Calculated properties

crystal; symmetry; method; result
B₄Co₄Mg; P4₂/nmc, tetragonal; r2SCAN; "quadrupole coupling size (Co) 13.7 MHz; highest NQR line (Co) 2.88 MHz; field gradient Vzz (B) -0.63 ×10²¹ V/m²; field gradient's asymmetry (B) 0.71; quadrupole coupling size (B) 0.622 MHz; highest NQR line (B) 0.336 MHz"
BeBr₃Cs; C2/m, monoclinic; r2SCAN+rVV10; "quadrupole coupling size (Be) 0.273 MHz; highest NQR line (Be) 0.153 MHz"
BaPtSb; I4₁md, tetragonal; r2SCAN+rVV10; "quadrupole coupling size (Sb) 140 MHz; highest NQR line (Sb) 41.2 MHz"
C₄H₁₆Cl₄N₂O₂Pd; P2₁/c, monoclinic; r2SCAN+rVV10; "quadrupole coupling size (O) 8.93 MHz; highest NQR line (O) 2.44 MHz"
Ca₃La₂Ru₂; C2/m, monoclinic; r2SCAN; "quadrupole coupling size (Ru) 80.5 MHz; highest NQR line (Ru) 22.4 MHz"
Rh₉RuTi₂; P4/mmm, tetragonal; r2SCAN; "quadrupole coupling size (Ru) 3.19 MHz; highest NQR line (Ru) 0.958 MHz"
BaAuVTe3; P21/m; r2SCAN+rVV10; "quadrupole coupling size (V) 4.79 MHz; highest NQR line (V) 1.01 MHz"
Sc4BiSbN; Cmcm; r2SCAN; "quadrupole coupling size (Sb) 40.7 MHz; highest NQR line (Sb) 12.2 MHz; field gradient Vzz (N) 2.18 ×10²¹ V/m²; field gradient's asymmetry (N) 0.00; quadrupole coupling size (N) 1.08 MHz; highest NQR line (N) 0.808 MHz"
MgCu6Al8; R-3; r2SCAN; "quadrupole coupling size (Cu) 2.43 MHz; highest NQR line (Cu) 1.30 MHz"
C₆H₁₀O₂S; Pnma, orthorhombic; r2SCAN+rVV10; "quadrupole coupling size (S) 2.23 MHz; highest NQR line (S) 1.26 MHz"
CuMnSrTe₃; Cmcm, orthorhombic; r2SCAN+rVV10; "quadrupole coupling size (Cu) 1.73 MHz; highest NQR line (Cu) 0.965 MHz; field gradient Vzz (Mn) 1.39 ×10²¹ V/m²; field gradient's asymmetry (Mn) 0.09; quadrupole coupling size (Mn) 11.1 MHz; highest NQR line (Mn) 3.33 MHz"
AsBa₂BiCa₂O; I4mm, tetragonal; r2SCAN+rVV10; "quadrupole coupling size (Bi) 76.2 MHz; highest NQR line (Bi) 12.7 MHz; field gradient Vzz (As) 0.79 ×10²¹ V/m²; field gradient's asymmetry (As) 0.00; quadrupole coupling size (As) 5.91 MHz; highest NQR line (As) 2.96 MHz"
Al₂CaI₈; C2/m, monoclinic; r2SCAN+rVV10; "quadrupole coupling size (Al) 3.62 MHz; highest NQR line (Al) 1.06 MHz"
B₄CaSc; P6/mmm, hexagonal; r2SCAN; "quadrupole coupling size (Sc) 6.69 MHz; highest NQR line (Sc) 1.43 MHz; field gradient Vzz (B) 0.81 ×10²¹ V/m²; field gradient's asymmetry (B) 0.00; quadrupole coupling size (B) 0.794 MHz; highest NQR line (B) 0.397 MHz"
I₆K₂MnSn; R3̄, rhombohedral; r2SCAN+U+rVV10; "quadrupole coupling size (I) 534 MHz; highest NQR line (I) 159 MHz"
Ni₁₄TaTi; P4/mmm, tetragonal; r2SCAN; "quadrupole coupling size (Ta) 92.8 MHz; highest NQR line (Ta) 19.6 MHz"
NSb₂Sr₄; I4/mmm, tetragonal; r2SCAN+rVV10; "quadrupole coupling size (N) 0.162 MHz; highest NQR line (N) 0.121 MHz"
BaPdGa3; Cmcm; r2SCAN; "quadrupole coupling size (Pd) 82.3 MHz; highest NQR line (Pd) 24.2 MHz"
Br₆PuTh; R3̄, rhombohedral; r2SCAN+U; "quadrupole coupling size (Br) 81.9 MHz; highest NQR line (Br) 41.9 MHz"
Cs2CaTa6Cl18; R-3; r2SCAN; "quadrupole coupling size (Ca) 0.352 MHz; highest NQR line (Ca) 0.075 MHz; field gradient Vzz (Ta) -18.7 ×10²¹ V/m²; field gradient's asymmetry (Ta) 0.00; quadrupole coupling size (Ta) 1430 MHz; highest NQR line (Ta) 307 MHz"
HfTiW; Imma, orthorhombic; r2SCAN; "quadrupole coupling size (Ti) 13.7 MHz; highest NQR line (Ti) 2.62 MHz; field gradient Vzz (W) 22.7 ×10²¹ V/m²; field gradient's asymmetry (W) 0.58"
CaCl₆Pa; R3̄, rhombohedral; r2SCAN+rVV10; "quadrupole coupling size (Cl) 9.82 MHz; highest NQR line (Cl) 5.01 MHz"
rhombohedral KIO3; R3m; r2SCAN; "quadrupole coupling size (I) 877 MHz; highest NQR line (I) 263 MHz; field gradient Vzz (O) 13.9 ×10²¹ V/m²; field gradient's asymmetry (O) 0.07; quadrupole coupling size (O) 8.57 MHz; highest NQR line (O) 2.57 MHz"
Ge₂LaNi₅; Immm, orthorhombic; r2SCAN; "quadrupole coupling size (Ge) 25.8 MHz; highest NQR line (Ge) 4.12 MHz"
Ca₃CuIn₃Si₂; P6̄2m, hexagonal; r2SCAN; "quadrupole coupling size (Cu) 5.67 MHz; highest NQR line (Cu) 2.83 MHz; field gradient Vzz (In) -7.44 ×10²¹ V/m²; field gradient's asymmetry (In) 0.00; quadrupole coupling size (In) 139 MHz; highest NQR line (In) 23.1 MHz"
Br₆NaTcTl; P3̄1c, trigonal; r2SCAN+rVV10; "quadrupole coupling size (Br) 250 MHz; highest NQR line (Br) 126 MHz"
As₂BaMgSr; Cmc2₁, orthorhombic; r2SCAN+rVV10; "quadrupole coupling size (Sr) 31.9 MHz; highest NQR line (Sr) 5.32 MHz; field gradient Vzz (Mg) -0.83 ×10²¹ V/m²; field gradient's asymmetry (Mg) 0.73; quadrupole coupling size (Mg) 3.99 MHz; highest NQR line (Mg) 1.10 MHz"
Ga₂MgRh₃; P4/mmm, tetragonal; r2SCAN; "quadrupole coupling size (Ga) 3.19 MHz; highest NQR line (Ga) 1.59 MHz"
Cs2Cu2ThSe4; C2/m; r2SCAN+rVV10; "quadrupole coupling size (Cu) 7.46 MHz; highest NQR line (Cu) 4.22 MHz; field gradient Vzz (Th) 11.2 ×10²¹ V/m²; field gradient's asymmetry (Th) 0.52; quadrupole coupling size (Th) 846 MHz; highest NQR line (Th) 242 MHz"
Mo₃NZn₂; P4₁32, cubic; r2SCAN; "quadrupole coupling size (Zn) 6.49 MHz; highest NQR line (Zn) 1.95 MHz; field gradient Vzz (N) -0.43 ×10²¹ V/m²; field gradient's asymmetry (N) 0.00; quadrupole coupling size (N) 0.212 MHz; highest NQR line (N) 0.159 MHz"
As₂Pd₂Sr; I4/mmm, tetragonal; r2SCAN; "quadrupole coupling size (As) 105 MHz; highest NQR line (As) 52.3 MHz"
Au₂BiZn; P2₁/m, monoclinic; r2SCAN; "quadrupole coupling size (Bi) 181 MHz; highest NQR line (Bi) 30.1 MHz"